{"formula": "Mn1 Si1 Ta1", "sg": "P6̄2m, hexagonal", "xc": "r²SCAN", "growth of the moments for 1% more volume [%]": 2.38}